Compound; System; Method; Remark; A_iso(¹¹⁵In) [MHz]; Smallest-magnitude eigenvalue of the In-115 hyperfine matrix [MHz]; ¹¹⁵In A-tensor principal value (middle by absolute value) [MHz]; ¹¹⁵In hyperfine interaction along the principal axis of strongest coupling [MHz]
amorphous InGaZnO4; "In atom (neighbours O at 2.08, 2.10, 2.16, 2.20 and 2.25 Å; nearest metal Ga at 2.92 Å; 5.0 Å from the defect) at an O vacancy (charge +1; the missing O was bonded to 3 In; nearest metals In at 1.9 Å, In at 2.0 Å, In at 2.2 Å, Zn at 3.1 Å and In at 3.2 Å)"; LAK on r2SCAN geometries; "not checked against measurements; a learned potential made the glass; it may ionize in a larger cell; the isotropic part lacks core polarization; this form is never the stable one in HSE06"; 118; 116; 116; 122